At the PET-MAD-S 1.6 (machine-learned potential) level, Cs₂PdF₃Cl (Amm2, orthorhombic) shows a lowest optical phonon at the zone centre (negative if imaginary) of 54.35 cm⁻¹.
According to SCAN, Zn2P2O7 (P21/c) has a hole mass (harmonic mean over directions) of 1.419 m_e.
According to DFT-PBEsol, Zr₄In₂AlGa (Cmmm, orthorhombic) (biaxially strained by -2% in the (001) plane) (remark: doubtful) has an energy relative to the unstrained cell of 10.56 meV/atom.
At the PBEsol+D3(BJ) level, Li₂MgI₄ (Cmmm, orthorhombic) shows a calculated band gap of 3.4 eV.
At the HISS level, Kr (Fm-3m) shows a calculated smallest direct gap of 9.284 eV. Measurements on Kr (solid, Fm-3m) find a band gap of 11.6 eV (single crystal).
At the r²SCAN+rVV10 level, AgSnGaF₆ (P3, trigonal) shows a lattice constant a of 5.561 Å, a lattice constant c of 4.356 Å, a density of 5.840 g/cm³, a mean distance to the nearest neighbour of 2.025 Å, a shortest distance from Sn to its first shell of neighbours of 2.390 Å and a longest distance from Sn to its first shell of neighbours of 2.467 Å.
At the MVS level, Cs₃TaSeTe₃ (R3m, rhombohedral) shows a mean electron effective mass of 1.03 electron masses.
At the MACE-MPA-0 (machine-learned potential) level, Ga₄Al₂N₃AsP₂ (R3, rhombohedral) shows a volume of 16 Å³ per atom.
According to DFT-r2SCAN, KNaSr₂Cl₆ (R3, rhombohedral) (ε = +2.25% along [112̄0], all other strain components zero) (remark: doubtful) has a hole mass (harmonic mean over directions) of 1.731 m_e.
According to WC, PbRhO₃ (P6₃/mmc, hexagonal) has a volume of 13 Å³ per atom.
At the MACE-MPA-0+D3(BJ) (machine-learned potential) level, 1T-Lu₂CCl₂ (P3̄m1, trigonal) shows a formation energy of -1.8 eV per atom.
At the DFT-r2SCAN level, In2Sc3GaN6 (Pm) shows a calculated smallest direct gap of 1.927 eV.
At the DFT (LDA) level, Zr₃PtS₆Se₂ (P3m1, trigonal) shows a calculated band gap of 0.3 eV.
According to DFT (LDA), Na₂MnS₂ (Ibam, orthorhombic) (remark: not the ground state) has a hole mass (harmonic mean over directions) of 0.631 m_e and a largest spin moment on one atom of 4.520 μB.
According to RPA@r²SCAN, Ti5ZnGa2 (I4/mmm) has a formation energy of -0.3 eV per atom.
At the rev-vdW-DF2 level, MoV₃S₄Se₄ (P3m1, trigonal) shows a formation energy of -0.8 eV per atom.
According to HSE06+D3, Ga₂O₂ClBr (Pmm2, orthorhombic) has a calculated smallest direct gap of 4.159 eV.
At the DFT-r2SCAN level, CdHg₃Zn₄Se₈ (P3m1, trigonal) shows an elastic constant C33 of 103.5 GPa, an elastic constant C44 of 16.62 GPa, a Poisson's ratio (Hill average) of 0.345, a longitudinal speed of sound in a polycrystal of 3.566 km/s, a transverse speed of sound in a polycrystal of 1.735 km/s and an elastic Debye temperature of 196.1 K.
According to DFT-PBEsol, Y₂MnRu₂ (Immm, orthorhombic) has a density of states within about 0.2 eV of the Fermi level of 0.963 states/eV per atom, a spin polarisation near the Fermi level of 9.41 %, a shear modulus (Hill average) of 33.13 GPa, a Young's modulus (Hill average) of 90.40 GPa, a largest spin moment on one atom of 2.860 μB and a Poisson's ratio (Hill average) of 0.364.
According to TM, ScGa₂ (P6/mmm, hexagonal) has a formation energy of -0.6 eV per atom.
At the DFT (LDA) level, Sc2ZrCo3 (P4/mmm) (remark: doubtful) shows an elastic constant C33 of 202.9 GPa, an elastic constant C44 of 50.43 GPa, a Poisson's ratio (Hill average) of 0.354, a longitudinal speed of sound in a polycrystal of 5.599 km/s, a transverse speed of sound in a polycrystal of 2.661 km/s and an elastic Debye temperature of 366.4 K.
At the r²SCAN+rVV10 level, OsS₂Cl₁₂ (C2/m, monoclinic) (cell parameters taken from OsS₂Br₁₂) shows a calculated band gap of 0.4 eV.
According to DFT (LDA), Mo4VSTe9 (Cm) has a density of states within about 0.4 eV of the Fermi level of 0.428 states/eV per atom.
At the OFR2 level, FeCo₃B₄ (Pm, monoclinic) (under uniaxial strain of -0.75% in the [010] direction) shows a density of states within about 0.2 eV of the Fermi level of 0.430 states/eV per atom, a spin polarisation near the Fermi level of -43.97 % and a largest spin moment on one atom of 1.091 μB.